## Hf₅Co₄Pd in P4/mmm
DFT (r2SCAN) results
DOS(EF): 0.56 per eV per atom

## ZrMn₄Pt₁₅ in P4/mmm
DFT (r2SCAN) results
DOS(EF): 0.70 per eV per atom

## Ti₄MoC₄N in R3̄m
DFT (r2SCAN) results
DOS(EF): 0.34 per eV per atom

## La₁₁Mg₉Ag₄ in Cmmm
DFT (r2SCAN) results
DOS(EF): 0.91 per eV per atom

## Ti₃TaNi₁₂ in P4/mmm
DFT (r2SCAN) results
DOS(EF): 0.69 per eV per atom

## Cu₅Zn in P6̄2m
DFT (r2SCAN) results
DOS(EF): 0.27 per eV per atom

## Mn3Ge in Pmmn
DFT (r2SCAN) results
DOS(EF): 0.54 per eV per atom

## La₆Ge₂SbSe₃ in C2/m
r²SCAN+rVV10 results
DOS(EF): 0.22 per eV per atom

## SrMg₄Pd in Pmma
DFT (r2SCAN) results
DOS(EF): 0.52 per eV per atom

## Pt₂PdSb in P4/mmm
DFT (r2SCAN) results
DOS(EF): 0.90 per eV per atom

## MgMnRu₂ in P4/mmm
DFT (r2SCAN) results
DOS(EF): 0.50 per eV per atom

## Y₄Bi₃Se in Cmmm
r²SCAN+rVV10 results
DOS(EF): 0.26 per eV per atom

## Ti5W in P-62m
DFT (r2SCAN) results
DOS(EF): 1.37 per eV per atom

## CrHf3S8 in R-3m
r²SCAN+rVV10 results
DOS(EF): 0.50 per eV per atom

## ScMnRuSi₂ in I4̄m2
DFT (r2SCAN) results
DOS(EF): 0.31 per eV per atom

## La₆N₃SeS₂ in C2/m
DFT (r2SCAN) results
DOS(EF): 0.41 per eV per atom

## Ca₆PtAg₅ in Cmmm
DFT (r2SCAN) results
DOS(EF): 0.71 per eV per atom

## ScCoZn2 in Cmcm
DFT (r2SCAN) results
DOS(EF): 0.46 per eV per atom

## Mn₂PdTe₄ in C2/m
DFT (r2SCAN) results
DOS(EF): 0.42 per eV per atom

## Ag₂CrH₂F₈ in C2/m
r²SCAN+U results
DOS(EF): 0.26 per eV per atom

## Ti2NbCu2Zn5 in P4/mbm
DFT (r2SCAN) results
DOS(EF): 0.45 per eV per atom

## FeCo₂ in I4/mmm
DFT (r2SCAN) results
DOS(EF): 0.62 per eV per atom

## Gd2Ni12As7 in P-6
DFT (r2SCAN) results
DOS(EF): 0.51 per eV per atom

## Ba₂Pt₆ZnP in R3̄m
DFT (r2SCAN) results
DOS(EF): 0.52 per eV per atom

## La4AuAl12 in Im-3m
DFT (r2SCAN) results
DOS(EF): 0.39 per eV per atom

## Sc₆As₅Te in C2/m
DFT (r2SCAN) results
DOS(EF): 0.20 per eV per atom

## FeOTe in Cmmm
DFT (r2SCAN) results
DOS(EF): 0.51 per eV per atom

## SrRh₃C in Pm3̄m
DFT (r2SCAN) results
DOS(EF): 0.63 per eV per atom

## Ti₂V₄Zn₃N₃ in C2/c
DFT (r2SCAN) results
DOS(EF): 0.52 per eV per atom

## NiCr₁₅O₂₄ in R3
r²SCAN+U results
DOS(EF): 0.26 per eV per atom

## Ba2SrAg3Bi4 in P-4m2
r²SCAN+rVV10 results
DOS(EF): 0.14 per eV per atom

## NiCu in Pmmn
DFT (r2SCAN) results
DOS(EF): 0.90 per eV per atom